Calculated properties

Crystal; Symmetry; System; Functional; Average volume per atom [Å³/atom]
SnSi2; I-4m2; +1% biaxial strain in the (001) plane; GGA-PBEsol; 24.6